DFT results

| compound | space group | method | hole effective mass (harmonic mean over directions) [m_e] | shear modulus (VRH average) [GPa] | polycrystalline Young's modulus (Hill) [GPa] | C11 [GPa] | C12 [GPa] |
|---|---|---|---|---|---|---|---|
| LiGaC4N4 | P-43m, #215 | WC | 3.323 | 2.99 | 8.63 | 27.96 | 24.97 |